First-principles data

ordered Ga0.5Al0.5P (P-4m2, #115), (001) biaxial strain, ε = +1% / DFT-LDA (remark: doubtful) / mean electron effective mass: 0.28 electron masses
GeS2 (Ibam, #72), +2.4% biaxial (001) strain at constant perpendicular cell length / SCAN / mean electron effective mass: 0.70 electron masses
ordered In0.5Ga0.5AlO3 (R3, #146), +1% biaxial (0001) strain at constant perpendicular cell length / DFT (PBE) / mean electron effective mass: 0.28 electron masses
rock-salt BrK / r2SCAN meta-GGA / mean electron effective mass: 0.39 electron masses [experiment: electron mass 0.7 m_e (polaron, cyclotron resonance)]